Simulation summary

1. Y4ScSiTe5 (No. 12): DFT (r2SCAN) mean Sc–neighbor distance (6 nearest neighbors) 2.996 Å, mean Y–neighbor distance (6 nearest neighbors) 3.038 Å